Simulation summary

Within r2SCAN, an O atom (bonded to 3 Ga; 3.50 Å from the defect) at interstitial H (charge +1; as a hydroxyl; nearest metals Ga at 2.5 Å, Ga at 2.6 Å, Ga at 3.1 Å, Ga at 3.4 Å and Ga at 3.5 Å) in gallium zinc oxide (amorphous, 5 Ga per 1 Zn) (remark: such values missed their lab check; a learned potential made the glass) is found to have a quadrupole coupling C_Q of ¹⁷O of 4.96 MHz and a field-gradient asymmetry η of 0.25.
Mg substituting for Al neighboring Mg substituting for Al (Mg_Al–Mg_Al) in alpha-alumina (R-3c) (charge 0, spin 1, about Ci symmetry, nucleus: Al with 6 O at 1.83 to 1.98 Å, 1.96 Å from the atom with the most spin, mean of 2 alike) was studied in HSE06, where its quadrupole coupling eQVzz/h of ²⁷Al equals 2.98 MHz, its field-gradient asymmetry η equals 0.66, its net spin on the atom (in its Voronoi cell) equals -0.006 electrons, its net s spin on the atom (in its PAW sphere) equals -0.002 electrons, its net p spin on the atom (in its PAW sphere) equals -0.003 electrons and its net d spin on the atom (in its PAW sphere) equals -0.002 electrons.
the bond scission of adsorbed CH3CH2O that gives CH3CHO* and H* on platinum (111) was studied in optB88-vdW//rev-vdW-DF2 (remark: not checked against measurements), where its reaction energy (each species adsorbed separately) equals -0.30 eV.
Si substituting for B neighboring C substituting for As (Si_B–C_As) in cubic boron arsenide (C3v-symmetric defect, net charge 0) was studied in PBEsol at r2SCAN's lattice, where its mean distance from C to 3 B neighbours (for the defect's C, 64-site cell, one k-point) equals 1.706 Å and its bond length Si-C (at the defect, 64-site cell, one k-point) equals 1.914 Å.
the reaction AlH(N(CH3)2)* → Al(N(CH3)2)* + H* on Al/Cu-terminated θ-CuAl2(101) was studied in optB88-vdW//rev-vdW-DF2 (remark: the same calculation in rev-vdW-DF2 missed its lab check), where its activation barrier from the adsorbed reactant equals 0.75 eV.
An O atom (bonded to 2 In and 1 Ga; 2.80 Å from the defect) at interstitial H (charge +1; as a hydroxyl; nearest metals Ga at 2.4 Å, Ga at 2.4 Å, Ga at 2.7 Å, In at 3.1 Å and Ga at 3.1 Å) in amorphous indium gallium zinc oxide with an atomic ratio of In:Ga:Zn = 1:4:1 was studied in r2SCAN (remark: not checked against measurements; a learned potential made the glass; without the cell's charged background, about 0.2 eV higher per unit of positive charge; with the core hole its sign may differ), where its initial-state O 1s binding-energy shift (relative to its element's mean in the defect-free film) equals -0.11 eV and its initial-state O 1s binding-energy shift (relative to the same atom without the defect) equals 0.20 eV.
Within transition-state theory on r2SCAN+rVV10, the ligand transfer F* + Si(CH3)4 → CH3* + SiF(CH3)3, which hands CH3 to a top Hf atom (originally bonded to 6 F) on (-111) facet of HfF4 (cell area 1.78 nm²) (remark: this method missed its lab check on barriers) is found to have a log10 of the rate constant of crossing the barrier in s⁻¹ (from the adsorbed state, 150 °C) of -3.8, a log10 of the rate constant of crossing the barrier in s⁻¹ (from the adsorbed state, 250 °C) of -0.7 and a log10 of the rate constant of crossing the barrier in s⁻¹ (from the adsorbed state, 350 °C) of 1.3.
Within RPBE//rev-vdW-DF2, splitting of CHCH(CH)O* into co-products CHCHO* and CH* on the (100) face of rhodium (remark: not checked against measurements) is found to have a reaction energy (each species adsorbed separately) of -1.53 eV.
the reaction MoCp2Cl2* → MoCpCl2* + (Cp)* on Mo(110) precovered with 6.8 Cl per nm² (A = 1.75 nm²) was studied in rev-vdW-DF2 (remark: this method missed its lab check on clean surfaces' barriers; an adsorbed state may be short-lived; the path may rise further; only an estimate, as no saddle converged), where its activation barrier from the adsorbed reactant equals 1.30 eV.
Within r2SCAN with semicore states, an O atom (bonded to 2 Ga and 1 Zn at 1.88 to 2.00 Å) in gallium zinc oxide (amorphous, 1 Ga per 1 Zn) (non-defective cell, melt-quench realization 7) (remark: such values missed their lab check; a learned potential made the glass) is found to have a quadrupole coupling C_Q of ¹⁷O of 4.08 MHz.
Within r2SCAN+rVV10, rutile TiO2 with 1 Be for Ti and 2 Sb for Ti in 16 formula units (lowest arrangement found, stress-free, space group P1, the ideal rutile cell's axes a ≤ b) (remark: not checked against measurements; the rutile cell is partly reconstructed; the rutile cell can't hold a distortion that may lower it) is found to have a lattice constant a of 4.595 Å, a lattice constant b of 4.640 Å, a lattice constant c of 2.959 Å, a volume per formula unit of 31.54 Å³ and a largest deviation of a cell angle from 90° of 0.1 degrees.
A Ga atom (bonded to 5 O; to 4 O without the defect; 3.13 Å from the defect) at an O vacancy (charge +2; the missing O was bonded to 2 Ga and 1 Zn; nearest metals Ga at 2.3 Å, Zn at 2.3 Å, Ga at 2.4 Å, Ga at 3.1 Å and Ga at 3.4 Å) in amorphous Ga-Zn oxide (Ga:Zn = 2:1) was studied in HSE06 on r2SCAN geometries (remark: such values missed their lab check; a learned potential made the glass), where its quadrupole coupling C_Q of ⁷¹Ga equals -16.1 MHz.
Zn substituting for Ge (Zn_Ge) in rutile germanium dioxide (P42/mnm) (charge 0, spin 1, about Cs symmetry, nucleus: O with 2 Ge at 1.81 to 1.83 Å and 1 Zn at 1.95 Å, 4.04 Å from the atom with the most spin) was studied in r2SCAN on HSE06 geometries, where its quadrupole coupling eQVzz/h of ¹⁷O equals 7.32 MHz and its net spin on the atom (in its Voronoi cell) equals 0.111 electrons.
Within HSE06 on r2SCAN geometries, an O atom (bonded to 1 In and 3 Zn; 2.89 Å from the defect) at an O vacancy (charge +2; the missing O was bonded to 4 Zn; nearest metals Zn at 1.9 Å, Zn at 2.2 Å, Zn at 2.5 Å, Zn at 2.5 Å and Zn at 3.3 Å) in indium zinc oxide (amorphous, 1 In per 5 Zn) (remark: such values missed their lab check; a learned potential made the glass; the sign means little, as η is near 1) is found to have a quadrupole coupling C_Q of ¹⁷O of 2.81 MHz.
Ge substituting for Si neighboring C substituting for Si (Ge_Si–C_Si) in β-silicon nitride (spin-polarized, total moment 1 μB at charge state -1 and 0 μB at charge state -2) was studied in DD-r2SCAN + one-dimensional multiphonon theory with HSE06 coupling (remark: from an extrapolated curve; other routes probably dominate; such values missed their lab check badly, and real capture can be far faster), where its direct multiphonon capture cross-section at 300 K (hole capture at charge -2) equals 1.6e-21 cm².
Within rev-vdW-DF2 on r2SCAN+rVV10 geometries, the reaction Si-O + CH3OH → Si-OCH3 + H-O of one molecule with one Si-O bond in H-free amorphous silicon oxycarbide with 9 at.% C (Si42C10O64 model) (for cleavage of one 1.67 Å bond selected for a low transition-state energy, where the attacked Si has 4 O neighbors and the departing O has 2 Si neighbors, with an Si–O–Si angle of 158°) (remark: not checked against measurements; the glass is a bond-switching model; other bonds change too) is found to have an energy of the molecule beside the bond before it reacts (relative to the free gas and the empty glass) of -1.06 eV.
Within rev-vdW-DF2, the band of the antisymmetric deformation of CH3 bonded to C (8 modes per cell) at the reacting site after the step O-SiMe3* + [AlMe2(OiPr)]2 → O-Al2Me3(OiPr)2* + SiMe4 (earlier: SiMe3(NMe2) binds at O-H and loses NMe2 as HNMe2) on hydroxylated α-cristobalite SiO2(101) (single silanols, 4.9 OH/nm²) (simulation cell of 1.6 nm²) (remark: such values missed their lab check in r2SCAN+rVV10; the product may have lower forms) is found to have a harmonic wavenumber (intensity-weighted mean) of 1445 cm-1.
Within HSE06//r2SCAN+rVV10, the removal of one surface atom as CCl(g) on diamond(111), with one H on each top C atom, after replacing 1.1 H per nm² by Cl (cell area 0.88 nm²) (remark: not checked against measurements; an upper bound) is found to have a removal energy (at the easiest site found, with any ligands taken from the surface) of 10.11 eV.
An ordered monolayer of the thiol C6H5F9S (R-SH → RS* + ½ H2, R = 1H,1H,2H,2H-perfluorohexyl) on (111) face of bare gold (3.43 × 10¹⁴ molecules/cm², 1 per cell) was studied in r2SCAN+rVV10 on rev-vdW-DF2 geometries (remark: not checked against measurements; without the metal adatoms that real thiolates bind; without the herringbone reconstruction), where its reaction energy per molecule (from the uncoated surface and the gas, negative if favourable) equals -1.20 eV.
Within HSE06 on r2SCAN geometries, In2O3 (Ia-3) with Se on 2.08% of the O sites (9.5×10²⁰ cm⁻³) (periodic array of neutral dopants, at the undoped r2SCAN lattice, no spin-orbit coupling) (remark: not checked against measurements; other states lie between the host-like edges) is found to have a calculated gap between the doped cell's filled and empty bands (at the sampled k-points) of 1.787 eV.
Within r2SCAN+rVV10 on r2SCAN geometries, one impact of a neutral 75 eV Ar atom on bare Ru(0001) (incident along the normal, on a line that passes 0.77 Å from Ru at the top and 1.30 Å from Ru 2.0 Å below the top, slab at 0 K, at the moment of the greatest force on the projectile) (remark: not checked against measurements; one trajectory, not a mean) is found to have a potential energy (relative to the slab at rest and the projectile far away) of 37.21 eV.
Vanadium substituting for Ga in monoclinic gallium oxide (octahedral Ga site, +2 charge state, free-carrier scattering neglected, defect concentration 1×10²⁰ cm⁻³, directionally averaged) was studied in PBEsol (partly with r2SCAN force constants) + T-matrix and Boltzmann transport (remark: the same calculation in r2SCAN missed its lab check on dopants that give free carriers; the defect's scattering is probably a little low; the change in the bonds probably reaches beyond the atoms calculated), where its lattice thermal conductivity at 300 K (with only the defect's force-constant change) equals 13.5 W/(m K).
A free-standing 0.87 nm diameter [2-1-10] nanowire of palladium silicide (Pd2Si) (P-62m) (27-atom Pd18Si9 repeat unit, axial transport at 300 K) was studied in PBEsol on rescaled r2SCAN geometries (remark: not checked against measurements; partly reconstructed from the ideal cut; very sensitive to the Fermi level), where its ballistic conductance equals 3.21 G₀, its ballistic conductance per cross-sectional area equals 0.428 ×10¹⁵ S/m², its ratio to the bulk's ballistic conductance per area equals 1.21 and its ratio to the bulk's conductivity (at the same constant relaxation time) equals 1.02.
Within HSE06, H-decorated S_Si near the (001) Si–Si3N4 interface (3.3 Å deep in Si, measured from interface 1) (remark: one site in one model) is found to have a net spin moment (charge state -1) of 0.00 μB.